[r2SCAN+rVV10] cubic ScRbFr2I6 (space group Fm-3m): mean Fr Bader volume = 51.9 Å³, mean Rb Bader volume = 26.2 Å³, mean Sc Bader volume = 11.2 Å³, mean I Bader volume = 56.5 Å³
[r2SCAN+rVV10] triclinic C9H9CuNO2S (space group P-1): elastic constant C24 = 0.5 GPa, elastic constant C25 = 2.0 GPa, elastic constant C26 = -0.3 GPa, elastic constant C34 = 0.8 GPa, elastic constant C35 = -4.1 GPa, elastic constant C36 = -0.1 GPa
[DFT (r2SCAN)] hexagonal Sc2O2Te (space group P6_3/mmc): onset of interband transitions = 1.24 eV, fraction of incident sunlight absorbed by an opaque specimen = 72 %, luminous transmittance of a 10 nm thick film = 57 %, hyperbolic bandwidth = 0.00 eV, average imaginary part of the interband relative permittivity (800–2500 nm) = 0.77
[DFT (r2SCAN)] MgRuO4 (space group P2/c): 4d orbital population per Ru atom (occupied states) = 5.4, occupied Ru 4d band centre relative to the VBM = -4.96 eV, 2p orbital population per O atom (occupied states) = 4.9, occupied O 2p band centre relative to the VBM = -3.50 eV
[DFT (r2SCAN)] hexagonal NiDy2As2 (space group P6_3/mmc): formation energy from the elements = -1.4 eV per atom
[hybrid DFT (HSE06)] rhombohedral MnMgBi2O6 (space group R3): largest unsigned sphere-projected magnetic moment among manganese sites = 2.61 μ_B
[DFT (r2SCAN)] LiLaMg2Ge2 (space group P-3m1): ηQ(Mg) = 0.00, magnitude of CQ(Mg) = 2.75 MHz, highest zero-field quadrupole resonance frequency of the Mg nuclei = 0.825 MHz, zz component of the Ge electric-field-gradient tensor in its principal axis system = 1.97 ×10²¹ V/m², ηQ(Ge) = 0.00, magnitude of CQ(Ge) = 9.35 MHz
[DFT (r2SCAN)] NaSnBrF2 (space group P21/m): 2p orbital population per F atom (occupied states) = 5.7, occupied F 2p band centre relative to the VBM = -4.47 eV
[r2SCAN+rVV10] C17H15ClO3S (space group P-1): conduction-band effective mass = 6.40 m0
[r2SCAN+U] cubic Mn4Be3Si3O12Se (space group P-43n): maximum sphere-projected spin moment = 4.12 μ_B, mean spin-splitting energy over the uppermost 1 eV of the occupied bands = 0.026 eV, mean spin splitting ⟨ΔEs⟩ of the empty bands (lowest 1 eV) = 0.050 eV, energy difference E_non-AM − EAM between the most stable non-altermagnetic and altermagnetic orders = 0.0 meV per magnetic atom
[DFT (r2SCAN)] tetragonal Cu3Pt4Ir (space group I4/mmm): worst-axis resistivity scaling figure of merit ρ0 × λ = 20.6 ×10⁻¹⁶ Ω m²
[DFT (r2SCAN)] Sc2Ti4Ga3N3 (space group C2/c): average Bader charge of Sc = 1.60 e, average Bader charge of Ti = 1.46 e, average Bader charge of Ga = -1.09 e, average Bader charge of N = -1.93 e